First-principles data

DFT-LDA gives the (010) surface of CrWB2 [Amm2] (4.5 Å film) (remark: doubtful) a D(E) averaged from about 0.2 eV below to about 0.2 eV above E_F of 0.896 states/eV per atom. DFT (PBEsol) predicts that a (110) slab of TiNbRu2 [Fm-3m] (6.6 Å film) has a D(E) averaged from about 0.2 eV below to about 0.2 eV above E_F of 0.741 states/eV per atom. DFT (PBEsol) predicts that WMoSi2 [P-3m1] has a D(E) averaged from about 0.2 eV below to about 0.2 eV above E_F of 0.475 states/eV per atom and a ⟨v_F⟩ of 3.392 10⁵ m/s. PBEsol+D3(BJ) gives the (0001) surface of dhcp Al [P63/mmc] (4.7 Å film) (remark: doubtful) a D(E) averaged from about 0.2 eV below to about 0.2 eV above E_F of 0.471 states/eV per atom.